At the r2SCAN meta-GGA level, La8Pt5Au (#82) shows an average QTAIM atomic volume of La of 23.4 Å³, an average QTAIM atomic volume of Pt of 33.3 Å³ and an average QTAIM atomic volume of Au of 34.1 Å³.

At the r2SCAN meta-GGA level, Ni2Rh2GeSi (#99) shows an average QTAIM atomic volume of Ni of 10.6 Å³, an average QTAIM atomic volume of Rh of 15.9 Å³, an average QTAIM atomic volume of Ge of 12.2 Å³ and an average QTAIM atomic volume of Si of 9.8 Å³.

At the r²SCAN+U+rVV10 level, Mn3TiO8 (R-3m) shows an average QTAIM atomic volume of Mn of 6.8 Å³, an average QTAIM atomic volume of Ti of 6.8 Å³ and an average QTAIM atomic volume of O of 12.6 Å³.

According to r²SCAN+U+rVV10, Fr2MoI6 (#225) has an average QTAIM atomic volume of Fr of 42.4 Å³, an average QTAIM atomic volume of Mo of 16.8 Å³ and an average QTAIM atomic volume of I of 46.5 Å³.

According to r²SCAN+rVV10, K2CePa2Se6 (#12) has an average QTAIM atomic volume of K of 22.3 Å³, an average QTAIM atomic volume of Ce of 21.6 Å³, an average QTAIM atomic volume of Pa of 22.3 Å³ and an average QTAIM atomic volume of Se of 40.2 Å³.

According to r2SCAN meta-GGA, CsNa4Cu3F12 (#204) has an average QTAIM atomic volume of Cs of 29.7 Å³, an average QTAIM atomic volume of Na of 7.9 Å³, an average QTAIM atomic volume of Cu of 10.8 Å³ and an average QTAIM atomic volume of F of 14.8 Å³.

At the r2SCAN meta-GGA level, Ag3ClF3 (#2) shows an average QTAIM atomic volume of Ag of 18.1 Å³, an average QTAIM atomic volume of Cl of 24.5 Å³ and an average QTAIM atomic volume of F of 13.4 Å³.

According to r2SCAN meta-GGA, MnCoGe (#156) has an average QTAIM atomic volume of Mn of 10.9 Å³, an average QTAIM atomic volume of Co of 12.5 Å³ and an average QTAIM atomic volume of Ge of 15.1 Å³.

According to r2SCAN meta-GGA, MgAu2Zn (#123) has an average QTAIM atomic volume of Mg of 5.5 Å³, an average QTAIM atomic volume of Au of 24.3 Å³ and an average QTAIM atomic volume of Zn of 11.9 Å³.

According to r2SCAN meta-GGA, Na2ZnSi2O6 (#43) has an average QTAIM atomic volume of Na of 8.6 Å³, an average QTAIM atomic volume of Zn of 10.6 Å³, an average QTAIM atomic volume of Si of 2.9 Å³ and an average QTAIM atomic volume of O of 17.5 Å³.

At the r²SCAN+U level, Ni4GeVO8 (#119) shows an average QTAIM atomic volume of Ni of 8.3 Å³, an average QTAIM atomic volume of Ge of 8.0 Å³, an average QTAIM atomic volume of V of 8.2 Å³ and an average QTAIM atomic volume of O of 11.4 Å³.

At the r2SCAN meta-GGA level, Ca2MgMoO6 (#14) shows an average QTAIM atomic volume of Ca of 11.4 Å³, an average QTAIM atomic volume of Mg of 4.5 Å³, an average QTAIM atomic volume of Mo of 8.2 Å³ and an average QTAIM atomic volume of O of 13.2 Å³.

According to r2SCAN meta-GGA, D019 Mg3Al has an average QTAIM atomic volume of Mg of 9.4 Å³ and an average QTAIM atomic volume of Al of 54.2 Å³.

According to r²SCAN+rVV10, Rb3AgU2Se6 (#12) has an average QTAIM atomic volume of Rb of 28.1 Å³, an average QTAIM atomic volume of Ag of 21.9 Å³, an average QTAIM atomic volume of U of 21.0 Å³ and an average QTAIM atomic volume of Se of 35.9 Å³.

According to r2SCAN meta-GGA, YTiIr2Al (#119) has an average QTAIM atomic volume of Y of 15.2 Å³, an average QTAIM atomic volume of Ti of 10.2 Å³, an average QTAIM atomic volume of Ir of 30.0 Å³ and an average QTAIM atomic volume of Al of 6.7 Å³.

According to r2SCAN meta-GGA, Sc4NiRu2Zn (#166) has an average QTAIM atomic volume of Sc of 10.6 Å³, an average QTAIM atomic volume of Ni of 19.1 Å³, an average QTAIM atomic volume of Ru of 25.9 Å³ and an average QTAIM atomic volume of Zn of 18.8 Å³.

At the r²SCAN+rVV10 level, RbZnCl3 (#36) shows an average QTAIM atomic volume of Rb of 29.2 Å³, an average QTAIM atomic volume of Zn of 12.0 Å³ and an average QTAIM atomic volume of Cl of 31.9 Å³.

At the r²SCAN+rVV10 level, Ba2ScAg3Bi4 (#115) shows an average QTAIM atomic volume of Ba of 29.7 Å³, an average QTAIM atomic volume of Sc of 15.3 Å³, an average QTAIM atomic volume of Ag of 24.9 Å³ and an average QTAIM atomic volume of Bi of 36.7 Å³.

At the r2SCAN meta-GGA level, Pt3Ga2Bi (#63) shows an average QTAIM atomic volume of Pt of 21.6 Å³, an average QTAIM atomic volume of Ga of 13.1 Å³ and an average QTAIM atomic volume of Bi of 21.5 Å³.

At the r²SCAN+U level, Ca2SnVO6 (#14) shows an average QTAIM atomic volume of Ca of 11.3 Å³, an average QTAIM atomic volume of Sn of 9.6 Å³, an average QTAIM atomic volume of V of 6.8 Å³ and an average QTAIM atomic volume of O of 12.8 Å³.

At the r2SCAN meta-GGA level, La4Cu4O4SeS3 (#99) shows an average QTAIM atomic volume of La of 19.1 Å³, an average QTAIM atomic volume of Cu of 13.0 Å³, an average QTAIM atomic volume of O of 12.9 Å³, an average QTAIM atomic volume of Se of 26.4 Å³ and an average QTAIM atomic volume of S of 23.0 Å³.

According to r2SCAN meta-GGA, LaPtSi (#109) has an average QTAIM atomic volume of La of 21.3 Å³, an average QTAIM atomic volume of Pt of 27.1 Å³ and an average QTAIM atomic volume of Si of 18.4 Å³.

According to r2SCAN meta-GGA, V12PdSi3 (#47) has an average QTAIM atomic volume of V of 11.3 Å³, an average QTAIM atomic volume of Pd of 19.5 Å³ and an average QTAIM atomic volume of Si of 17.7 Å³.

According to r2SCAN meta-GGA, La5Mg4Ga (#123) has an average QTAIM atomic volume of La of 31.0 Å³, an average QTAIM atomic volume of Mg of 29.7 Å³ and an average QTAIM atomic volume of Ga of 32.1 Å³.